DFT results

ωB97X-D3(BJ) run on gaseous SiCl3(NH2), name: aminotrichlorosilane finished: distance from the Si centre to the nearest ligand Cl atom = 2.028 Å, max. central atom-ligand distance d(Si-Cl) = 2.039 Å, Si–N distance = 1.685 Å, smallest ∠(Cl–Si–Cl) = 107 °, largest Cl–Si–Cl bond angle = 111 °, θ_min(Cl–Si–N) = 108 °
ωB97X-D3(BJ) run on gaseous SiCl3(OSiMe3)⁺, doublet, cation of: trichloro(trimethylsiloxy)silane finished: distance from the Si centre to the nearest ligand Cl atom = 1.992 Å, max. central atom-ligand distance d(Si-Cl) = 2.021 Å, distance from the silicon centre to a ligand oxygen atom = 1.650 Å, smallest Cl-Si-Cl angle (at the central atom) = 110 degrees, largest Cl-Si-Cl angle (at the central atom) = 113 degrees, smallest Cl-Si-O angle (at the central atom) = 107 degrees
PBE0-D3(BJ) run on gaseous SiCl3(OPh) finished: shortest Si-Cl bond length (center to ligand) = 2.017 Å, d_max(Si-Cl), center to ligand = 2.028 Å, Si-O bond length (central atom to ligand) = 1.618 Å, IAO atomic charge at the Si centre = 1.32 e, atoms-in-molecules (AIM) charge of the central Si atom = 3.06 e
ωB97X-D3(BJ) run on gaseous SiCl3I⁺, doublet, cation of: trichloroiodosilane finished: distance from the Si centre to the nearest ligand Cl atom = 1.976 Å, max. central atom-ligand distance d(Si-Cl) = 1.994 Å, Si–I distance = 2.551 Å, smallest ∠(Cl–Si–Cl) = 115 °, largest Cl–Si–Cl bond angle = 116 °, θ_min(Cl–Si–I) = 94 °